DFT results

[LAK] ZnMg2O3 [P-3m1], point defect Bi_Zn, 1 in 4 (remark: doubtful: it includes the strain energy of another functional's geometry): substitution energy = 6.18 eV
[r2SCAN meta-GGA] Zn3Cd3Se2Te4 [P3m1], point defect Hg_Cd (site 1 of 3), 1 in 12: substitution energy = 0.84 eV
[SevenNet-l3i5 (machine-learned potential)] Sc5Si3 [P63/mcm], point defect Ca_Sc (8-fold site), 1 in 30: substitution energy = 1.41 eV
[r2SCAN+rVV10] AgPdO3 [Cmmm], point defect S_O (3-fold site), 1 in 18 (remark: doubtful: it includes the strain energy of another functional's geometry): substitution energy = 1.15 eV
[r2SCAN meta-GGA] V3S4 [P63/m], Cl substituting for S (4-fold site), 1 in 16: substitution energy = 0.18 eV
[DFT (PBEsol)] CdFrCl3 [Pm-3m], point defect In_Cd, 1 in 8: substitution energy = 0.33 eV
[PET-OMat-S (machine-learned potential)] 6R-tantalum(IV) sulfide [R3m], point defect Te_S (site 1 of 4), 1 in 16 (remark: doubtful: it includes the strain energy of another functional's geometry): substitution energy = 1.16 eV
[DFT (PBEsol)] Fe2SrP4 [I4/mmm], point defect S_P, 1 in 16: substitution energy = 0.16 eV